Computed values

fluorinated α-Al2O3(0001), with 5.1 terminal F and 5.1 bridging F per nm², etch step *AlF2 + HF(g) → *AlF2-F + H (on 1 O) (HF splitting its H-F bond), computational cell spanning 1.37 nm² in the surface plane / r²SCAN+rVV10 / HOMO level of the slab before the etch step (E_vac = 0): -10.28 eV / pre-reaction lowest unoccupied energy level of the slab with respect to vacuum: -3.75 eV / outward dipole moment of the cell at the TS relative to the unreacted surface: 0.09 e Å
amorphous Si3N4 with 4.3 NH2 and 4.3 NH per nm², reaction Mo(CO)6 → MoC6O6(NH2)* (in which the surface's Si-N bond parts, with what it took from the surface in brackets) at a full inhibitor layer of 2,2,6,6-tetramethyl-3,5-heptanedione (enol) (bound by Hthd + NH2* → C11H19O2* + NH3; 1.7 per nm²), 1.16 nm² cell, gas at 10 Pa / transition-state theory on optB88-vdW//r²SCAN+rVV10 (remark: not checked against measurements; from a constrained structure, not a true saddle; its edge-sharing tetrahedra may be unusually reactive; one patch of a glass that a learned potential made; the slab has a lower form; with estimated vibrations) / log10(k/s⁻¹) from the adsorbed state at 250 °C: -33.1
vitreous InGaZnO4, reaction Ga-O + HF → Ga-F + H-O of one molecule with one Ga-O bond, in the product formed at one 1.84 Å bond chosen for its low-lying saddle point, between the attacked Ga (bonded to 4 O) and the leaving O (bonded to 3 Ga, at 114° and 152° to the bond) / r²SCAN+rVV10 (remark: a learned potential made the glass; other bonds change too; the molecule falls apart with no barrier; the attacked bond doesn't fully break) / Ga(attacked)–O(leaving) distance: 1.89 Å / d(Ga–F) between the attacked atom and the F from the molecule: 2.25 Å / separation of the migrating hydrogen from the molecule-derived fluorine: 2.57 Å / O(leaving)–H(transferred) distance: 0.99 Å
alpha-quartz SiO2 (space group P3221), As on Si's site next to N on O's site, charge -1, spin 1/2, about C1 symmetry, nucleus: O with 1 Si at 1.60 Å and 1 As at 1.86 Å, 1.86 Å from the atom with the most spin / HSE06 (remark: this charge is never the stable one) / Np↑ − Np↓ in the atom's PAW sphere: 0.164 electrons
an isolated pair of neutral Mn and Fe atoms, lowest electronic state found, spin-unrestricted / scalar-relativistic PBE0 (remark: unlike r2SCAN's) / net unpaired electron count at an internuclear distance of 1.2 Å: 1 / net unpaired electron count at an internuclear distance of 1.3 Å: 1 / net unpaired electron count at an internuclear distance of 1.4 Å: 1
HF2⁻-mediated Zr–O bond breaking with NH4⁺ participation in the ZrO2 model compound Zr(OH)3-OZr(OH)3 in water, with 3 extra waters treated explicitly, 1 mol L⁻¹ preassembled etchant, metal first coordinates the incoming group / PBE0-D3(BJ)/SMD//B3LYP-D4 (remark: this method missed its lab check; in ωB97M-V/SMD it lies below a neighboring minimum, so is no barrier from that side; includes the metal's uptake of water; the metal may hold too few waters; forms with a further bridge, which can be much lower, were left out) / free energy of the Zr–F bond-forming transition state TS3 relative to the isolated reactants at 25 °C: -66.3 kJ mol⁻¹ / ΔG(TS4) vs. separated reactants (Zr–O cleavage, 25 °C): -81.5 kJ mol⁻¹
gaseous BiPh, name: phenylbismuth / ωB97M-V//ωB97X-D3(BJ) (remark: not checked against measurements) / vertical ionisation energy (VIE): 7.29 eV / adiabatic ionization energy (AIE): 7.26 eV / vertical first electron affinity: 1.25 eV / adiabatic electron affinity: 1.36 eV / vertical detachment energy of the anion: 1.34 eV
rutile GeO2 (space group #136), N dopant on an O site, charge 0, spin 1/2, about C2v symmetry, nucleus: O with 3 Ge at 1.86 to 1.91 Å, 2.89 Å from the atom with the most spin, mean of 2 alike / r²SCAN on HSE06 geometries (remark: in a test radical the isotropic part was over 25% off the all-electron value) / ¹⁷O Fermi contact term: 2.92 MHz / A_dip(¹⁷O) (A∥ = A_iso + 2A_dip): 0.28 MHz
otherwise H-terminated Si(001)-(2×1), reaction SiH2* → Si* + H2(g) (elimination from an adsorbed fragment; the group's H leaves with one of its own H atoms) bridging neighbouring atoms of two dimers in one row (Si and Si), cell cross-section 2.36 nm² parallel to the surface / transition-state theory on rev-vdW-DF2//r²SCAN+rVV10 (remark: not checked against measurements) / log10[k(400 °C)/s⁻¹]: 0.3 / log10[k(600 °C)/s⁻¹]: 3.3 / log10[k(800 °C)/s⁻¹]: 5.3 / log10[k(1000 °C)/s⁻¹]: 6.6
Pt (space group #225), unsupported nanowire of diameter 0.44 nm with its axis along [100], made, 4-atom repeat unit / r²SCAN on rescaled PBEsol geometries / Fermi-level DOS per atom: 1.48 states/(eV atom)
gaseous P(iPr)Cl2, name: dichloro(isopropyl)phosphine / CCSD(T)//ωB97X-D3(BJ) (remark: not checked against measurements) / adiabatic ionization energy (AIE): 8.84 eV / adiabatic electron affinity: 0.94 eV / vertical detachment energy of the anion: 3.08 eV
electron-impact ion-pair formation from gas-phase VO(NH2) giving V(NH2)⁺ and O⁻ / CCSD(T)//ωB97X-D3(BJ) (remark: not checked against measurements; some of this molecule's thresholds have a large triples correction) / Eth (thermochemical, 0 K): 11.70 eV
clean (001)-oriented C54 TiSi2 surface, O atom (bonded to C, and to Si and Ti of the surface) of intact adsorbed EtCOOH, at a coverage of 0.64/nm² / PBEsol ΔSCF on r²SCAN+rVV10 geometries (remark: not checked against measurements; the thin slab distorts; the surface is metastable, as it has a lower form; a bond of the surface opens) / core-level O 1s binding-energy shift (relative to O bonded to C in gaseous EtCOOH, after adding the adsorbate-free surface's work function): -2.09 eV
amorphous In-Ga-Zn oxide (In:Ga:Zn = 4:1:1), In atom (bonded to 6 O and 1 H; to 6 O without the defect; 2.16 Å from the defect) at interstitial H (charge -1; as H on metal; nearest metals In at 1.9 Å, In at 2.2 Å, In at 2.5 Å, In at 2.6 Å and Zn at 3.2 Å) / r2SCAN (remark: not checked against measurements; a learned potential made the glass; usually not the lowest form at this charge; includes a lasting rearrangement of the glass; without the cell's charged background, about 0.2 eV higher per unit of positive charge; with the core hole its sign may differ) / In 1s XPS binding energy shift (initial-state approximation) referenced to the mean of all In sites in the defect-free film: 0.18 eV / defect-induced initial-state shift in the In 1s binding energy of the same atom: 0.31 eV
one Co adatom on freestanding perfect h-BN monolayer with the in-plane lattice expanded by 6% biaxially / HSE06+rVV10 on r²SCAN+rVV10 geometries (remark: the same calculation in r2SCAN+rVV10 missed its lab check) / depth of the deepest binding site below the free-atom energy (positive if bound): 0.46 eV / ΔETS for atom permeation, referenced to the gas-phase atom: 1.89 eV
Si2ON2 (space group #36), P dopant on an O site / HSE06 (remark: the host's gap may be too narrow; not checked against measurements) / (0/+) donor level above the valence band: 1.20 eV / (0/+) donor level below the conduction band: 5.40 eV / (-/0) acceptor level above the valence band: 2.96 eV / (-/0) acceptor level below the conduction band: 3.63 eV
non-crystalline In-Ga oxide of metal composition In:Ga = 2:1, In atom (bonded to 5 O; to 6 O without the defect; 2.63 Å from the defect) at an O vacancy (charge +2; the missing O was bonded to 2 In and 2 Ga; nearest metals Ga at 2.2 Å, In at 2.6 Å, In at 2.7 Å, Ga at 2.7 Å and Ga at 3.4 Å) / r2SCAN (remark: such values missed their lab check, which had only other elements; a learned potential made the glass) / nuclear quadrupole interaction constant C_Q(¹¹⁵In): 211 MHz / quadrupole asymmetry parameter η: 0.50
otherwise H-covered 4H-SiC(000-1), reaction H(g) + F* → HF(g) (abstraction by a radical) at a surface C atom, a neighbouring C bears H, 0.98 nm² cell / r²SCAN+rVV10 / outward dipole moment of the cell at the transition state relative to the unreacted surface: -0.11 e Å / Δμz per cell (z outward, surface after the step minus surface before, any gaseous product removed): 0.16 e Å
one Ir atom on a free-standing trigonal-prismatic (1H) TaS2 monolayer missing one S atom from its upper face / rev-vdW-DF2 (remark: not checked against measurements; from below, a trap on the path costs more to leave) / through-layer migration barrier for an atom landing on the upper face, relative to its landing site: 2.47 eV / activation energy for passing through the sheet from below, starting from the landing site: 1.04 eV
wurtzite-type Al0.67Sc0.33N with lanthanum substituted on 8.33% of the cation sites, (0001) film, -2% biaxial strain, one Al28Sc16La4N48 SQS, lowest-barrier unconstrained switching path found, 48 f.u. / HSE06 on r²SCAN+rVV10 geometries (remark: not checked against measurements) / ferroelectric switching barrier: 55.5 meV per formula unit
symmetrical Σ3 (112) tilt boundary about [1-10] in fcc copper / RPBE (remark: the same calculation in r2SCAN missed its lab check) / interfacial energy of the grain boundary: 0.533 J m-2
Si in place of one Co atom in the top plane of the ferromagnetic Co(0001) surface / BEEF-vdW on rescaled rev-vdW-DF2 geometries (remark: the same calculation in rev-vdW-DF2 missed its lab check on pure metals) / Si_Co defect formation energy (μ_Si from solid Si, μ_Co from ferromagnetic bulk Co): -1.28 eV / solute segregation energy (zero at the corresponding site 4.0 Å deep, negative where this site is more stable): -0.43 eV
Pd6P (space group P21/c) / rev-vdW-DF2 (remark: not checked against measurements; counts from a falsely ferromagnetic state of an element) / heat of formation (from solid Pd and black phosphorus): -0.30 eV/atom
the reaction CH2CNC* → CH2C* + CN* on Al-terminated RuAl(100) / optB88-vdW//rev-vdW-DF2 (remark: not checked against measurements) / reaction energy with each species adsorbed separately: -0.19 eV